| formula | system | functional | remark | result |
|---|---|---|---|---|
| clean TiN(100) slab | C atom (bonded to 3 H and C) of intact adsorbed MeCHO, coverage 0.86 × 10¹⁴ cm⁻² | r2SCAN on r2SCAN+rVV10 geometries | the hole is probably overscreened in this small cell | Bader charge of C (with the core hole, counting its charge) -1.11 e; adsorbate's gain of Bader electrons with the core hole (which overstates the charge transfer) 0.49 |
| clean W(110) | C atom (in C8H23N4Zr; bonded to 3 H and N; one of 7 alike) of reacted Zr(NMe2)4 (split into C8H23N4Zr (on W) and H (on W)), coverage 0.88 × 10¹⁴ cm⁻² | r2SCAN on r2SCAN+rVV10 geometries | other products may be lower | Bader charge of C (ground state) 0.29 e; Bader charge of C (with the core hole, counting its charge) -0.82 e; adsorbate's gain of Bader electrons with the core hole (which overstates the charge transfer) 0.60; range of the initial-state C 1s shifts over the like atoms (highest less lowest) 0.56 eV |
| 4H-silicon carbide | (C_i–C_i) defect complex, 4H polytype, 0 charge state, C site with 4 Si neighbors at 1.88–1.90 Å | DFT (r2SCAN) | - | Bader charge of C (mean over 2 atoms 0.7 Å from the defect's centre) -0.83 e; Bader charge of C (one atom 1.8 Å from the defect's centre) -1.98 e; Bader charge of Si (one atom 1.8 Å from the defect's centre) 2.78 e; Bader charge of C (one atom 2.0 Å from the defect's centre) -1.95 e; Bader charge of Si (one atom 2.2 Å from the defect's centre) 2.74 e; Bader charge of Si (mean over 2 atoms 2.6 Å from the defect's centre) 2.75 e |
| SiO2(101) (α-cristobalite, OSiMe3: 2.4 nm⁻², OH: 2.4 nm⁻²) | C atom (in C3H6O2; bonded to 2 O and C, and to C of the surface) of reacted EtCOOH (turned into C4H9O2 (with CH3 from the slab, on Si)), coverage 0.61 × 10¹⁴ cm⁻² | r2SCAN on r2SCAN+rVV10 geometries | one of several forms of this termination; other products may be lower | Bader charge of C (ground state) 1.03 e; Bader charge of C (with the core hole, counting its charge) -0.05 e; adsorbate's gain of Bader electrons with the core hole (which overstates the charge transfer) 0.63 |